DFT results

GGA-PBEsol run on Zn diffusion along the Σ17 (410)[001] symmetric tilt grain boundary in fcc Cu (remark: the same calculation in r2SCAN missed its lab check) finished: segregation energy from its most stable site in bulk Cu (negative if bound) = -0.21 eV